Computed values

At the MACE-MPA-0 (machine-learned potential) level, the indium rhodium nickel carbide InRh2NiC (P4/mmm) shows a compression modulus of 203 GPa. According to LDA, Cd2 K2 Po2 S1 (C2/m) has a maximum zone-centre phonon frequency ω_max of the modelled cell of 316.0 1/cm.